Task: estimate the DFT (r2SCAN) result for cubic CaLaRh4 (F-43m).
Answer: unscreened Drude plasma frequency ħω_p 4.29 eV, first (lowest) plasmon energy 10.12 eV, plasmonic figure of merit −ε′/ε″ at 633 nm 0.75, percentage of solar radiation absorbed by an opaque slab 35 %, visible transmittance T_vis at a film thickness of 10 nm 30 % and mean ε2 over 800–2500 nm (interband only, no Drude term) 53

Q: What does r2SCAN+rVV10 give for Cs3RbTl2H6 (P-3m1)?
A: The Tl 6p PDOS per atom integrated over occupied states is 1.9, the mean energy of the filled thallium 6p states measured from the valence band edge is -1.62 eV, the H 1s PDOS per atom integrated over occupied states is 1.3 and the mean energy of the filled hydrogen 1s states measured from the valence band edge is -2.64 eV.

Q: What does DFT (r2SCAN) give for monoclinic LaMnC2 (Cc)?
A: The J_s is 0.46 T and the spin polarisation at the Fermi level is 4 %.

Q: What does DFT (r2SCAN) give for tetragonal MgCo4Zn8 (I4/mmm)?
A: The density is 7.33 g/cm3.